DFT results

Calculations on C2H6* dissociation to 2 CH3* on Mo(111) with rev-vdW-DF2 (remark: this method missed its lab check) yield a forward activation barrier from the adsorbed reactant of 1.86 eV and an Ea,app (from the gas-phase reactant) of 1.56 eV. With RPBE//rev-vdW-DF2, we obtain for Al(CH3)3F* → Al(CH3)2F* + CH3* on Al-terminated RuAl(100) (remark: the saddle has no imaginary mode on a rigid slab) a forward activation barrier from the adsorbed reactant of 0.05 eV. With r²SCAN+rVV10//rev-vdW-DF2, we obtain for SiCl2N(C(CH3)(NCH(CH3)2))(CH(CH3)2)* → iPr-amd* + SiCl2* on the Si-terminated NiSi2(111) surface (iPr-amd: N,N'-diisopropylacetamidinate) (remark: the same calculation in rev-vdW-DF2 missed its lab check) a forward activation barrier from the adsorbed reactant of 1.00 eV. With rev-vdW-DF2, we obtain for the decomposition of adsorbed Al(CH3CH(CH2)CH3)Br2 to adsorbed AlBr2 and CH3CH(CH2)CH3 on aluminum-terminated Al3Ti(110) (remark: this method missed its lab check) a forward activation barrier from the adsorbed reactant of 0.43 eV and an Ea,app (from the gas-phase reactant) of -1.58 eV. With optB88-vdW//rev-vdW-DF2, we obtain for the reaction cyclo[CH2CH2CH2CHCH]* → cyclo[CH2CH2CHCHCH]* + H* on Sc/Si-terminated ScSi(010) (axes c < a < b) (remark: the same calculation in rev-vdW-DF2 missed its lab check; the program warned about an electronic state) a forward activation barrier from the adsorbed reactant of 0.67 eV and an Ea,app (from the gas-phase reactant) of -0.28 eV. With optB88-vdW//rev-vdW-DF2, we obtain for H abstraction from adsorbed SiH2OC(CH3)(CHC(CH3)(O)), giving SiHOC(CH3)(CHC(CH3)(O))* + H*, on Cu(111) (remark: the same calculation in rev-vdW-DF2 missed its lab check) a forward activation barrier from the adsorbed reactant of 0.39 eV. With rev-vdW-DF2, we obtain for the loss of one H atom from adsorbed CH3CH(CH3)O to the Ni(111) surface, leaving CH3C(CH3)O* and H* (remark: this method missed its lab check) a forward activation barrier from the adsorbed reactant of 0.86 eV. Calculations on decomposition of adsorbed CHCHCHCHC to adsorbed CHCHCHC and adsorbed CH on Al/Rh-terminated RhAl(110) with RPBE//rev-vdW-DF2 yield a forward activation barrier from the adsorbed reactant of 1.72 eV. Calculations on CH3NCH2(a) → CH3NCH(a) + H(a) on Ti5Si3(0001)-Si/Ti with RPBE//rev-vdW-DF2 (remark: its magnetic state may differ from rev-vdW-DF2's; the program warned about an electronic state) yield a forward activation barrier from the adsorbed reactant of 0.47 eV and an Ea,app (from the gas-phase reactant) of -1.13 eV. With r²SCAN+rVV10//rev-vdW-DF2, we obtain for CH3NH* → CH2NH* + H* on the Si-terminated (10-11) surface of hexagonal MoSi2 (remark: the same calculation in rev-vdW-DF2 missed its lab check) a forward activation barrier from the adsorbed reactant of 1.42 eV. Calculations on the reaction CH3CCH* → CH3CC* + H* on Si-terminated Mo3Si(110) with RPBE//rev-vdW-DF2 yield a forward activation barrier from the adsorbed reactant of 1.10 eV and an Ea,app (from the gas-phase reactant) of -0.28 eV. With optB88-vdW//rev-vdW-DF2, we obtain for the reaction Rh(acac)(cod)* → Rh(cod)* + acac* on Rh(111) (acac: acetylacetonate, cod: 1,5-cyclooctadiene) (remark: the same calculation in rev-vdW-DF2 missed its lab check) a forward activation barrier from the adsorbed reactant of 0.36 eV and an Ea,app (from the gas-phase reactant) of -2.38 eV.